| crystal | case | theory | remark | result |
|---|---|---|---|---|
| a-InGaO (In:Ga = 1:1) | O atom (neighbours Ga at 1.88 Å (which has 3 O), In at 2.12 Å (6 O), In at 2.17 Å (6 O); 3.1 Å from the defect) at an O vacancy (charge 0; the missing O was bonded to 1 In and 2 Ga; nearest metals Ga at 1.5 Å, Ga at 1.6 Å, In at 2.3 Å, In at 3.5 Å and Ga at 3.6 Å) | r2SCAN | such values missed their lab check; a learned potential made the glass; includes a lasting rearrangement of the glass | NQCC C_Q for ¹⁷O 5.05 MHz; quadrupole asymmetry parameter η 0.73 |
| a-InGaZnO (In:Ga:Zn = 10:1:1) | O atom (bonded to 4 In; 3.44 Å from the defect) at an O vacancy (charge 0; the missing O was bonded to 2 In and 1 Ga; nearest metals In at 1.7 Å, In at 1.8 Å, Ga at 2.2 Å, In at 3.6 Å and Zn at 3.8 Å) | LAK on r2SCAN geometries | such values missed their lab check; a learned potential made the glass; it may ionize in a larger cell | NQCC C_Q for ¹⁷O -2.86 MHz |
| a-InZnO (In:Zn = 2:1) | O atom (bonded to 4 In; 3.08 Å from the defect) at an O vacancy holding one H (charge +1; as H on metal; the missing O was bonded to 4 In; nearest metals In at 2.1 Å, In at 2.2 Å, In at 2.6 Å, In at 3.0 Å and In at 3.5 Å) | r2SCAN | such values missed their lab check; a learned potential made the glass | NQCC C_Q for ¹⁷O 1.51 MHz; quadrupole asymmetry parameter η 0.74 |
| a-InGaZnO (In:Ga:Zn = 5:1:3) | O atom (bonded to 2 In and 1 Ga; 3.40 Å from the defect) at an O vacancy (charge +2; the missing O was bonded to 2 In and 1 Zn; nearest metals Zn at 2.0 Å, In at 2.4 Å, In at 2.5 Å, In at 3.4 Å and In at 3.5 Å) | r2SCAN | such values missed their lab check; a learned potential made the glass | NQCC C_Q for ¹⁷O 5.20 MHz; quadrupole asymmetry parameter η 0.61 |
| amorphous In-Ga-Zn oxide (In:Ga:Zn = 4:1:1) | O atom (bonded to 1 In, 1 Ga and 1 Zn; 2.52 Å from the defect) at interstitial H (charge -1; as H on metal; nearest metals In at 1.9 Å, Zn at 2.0 Å, In at 2.0 Å, Ga at 3.2 Å and In at 3.5 Å) | r2SCAN | such values missed their lab check; a learned potential made the glass; usually not the lowest form at this charge | NQCC C_Q for ¹⁷O 4.63 MHz; quadrupole asymmetry parameter η 0.55 |
| a-InGaZnO (In:Ga:Zn = 2:1:1) | O atom (bonded to 2 In, 1 Ga and 1 Zn; 2.68 Å from the defect) at interstitial H (charge -1; as H on metal; nearest metals Ga at 1.8 Å, In at 2.1 Å, Zn at 2.6 Å, Zn at 2.7 Å and In at 3.0 Å) | LAK on r2SCAN geometries | such values missed their lab check; a learned potential made the glass; usually not the lowest form at this charge | NQCC C_Q for ¹⁷O 3.24 MHz |
| a-InGaO (In:Ga = 3:1) | O atom (bonded to 3 In; 2.90 Å from the defect) at an O vacancy holding two H (charge +2; as one H on metal and a hydroxyl; the missing O was bonded to 1 In and 2 Ga; nearest metals In at 1.8 Å, Ga at 1.8 Å, Ga at 2.7 Å, Ga at 2.9 Å and Ga at 3.5 Å) | HSE06 on r2SCAN geometries | such values missed their lab check; a learned potential made the glass | NQCC C_Q for ¹⁷O -3.08 MHz |
| a-In2O3 | O atom (bonded to 4 In; 3.26 Å from the defect) at an O vacancy holding one H (charge +1; as H on metal; the missing O was bonded to 4 In; nearest metals In at 1.9 Å, In at 2.2 Å, In at 2.3 Å, In at 2.5 Å and In at 3.7 Å) | LAK on r2SCAN geometries | such values missed their lab check; a learned potential made the glass; the sign means little, as η is near 1 | NQCC C_Q for ¹⁷O -2.77 MHz |